Computed values

We ran MS0 on rhombohedral Ag1 Co3 Nb1 Ni1 in R3m ((0001) in-plane biaxial strain of +0.75%) and found that its density of states within about 0.2 eV of the Fermi level is 0.577 states/eV per atom, its spin polarisation near the Fermi level is -0.85 % and its largest spin moment on one atom is 1.415 μB.